{"compound": "NaSc2AsTe2", "space_group": "P-3m1", "system": "spin-paired calculation", "method": "r2SCAN", "theoretical density [g/cm3]": 4.76, "E_coh per atom [eV per atom]": 4.20, "Fermi-level density of states [per eV per atom]": 0.031}
{"compound": "Ca2LaIr", "space_group": "Pnma", "method": "vdW-DF-cx", "theoretical density [g/cm3]": 5.86, "energy above the convex hull of competing phases [meV per atom]": 28, "Fermi-level density of states [per eV per atom]": 0.65}